When Ba(BrO₃)₂ [Fdd2] is calculated with DFT-r2SCAN, the E_f is -0.74 eV per atom. As measured, Ba(BrO3)2 (phase not stated) has a formation enthalpy of -752.66 kJ/mol (298 K). When GdNpO₄ [P4/mmm] is calculated with DFT-r2SCAN, the E_f is -3.56 eV per atom. We ran r²SCAN+rVV10 on Nb₂Mo₂O₁₁ [Imm2] and found that its E_f is -2.45 eV per atom. We ran DFT-r2SCAN on CsLiY₂O₄ [R3m] and found that its E_f is -2.91 eV per atom.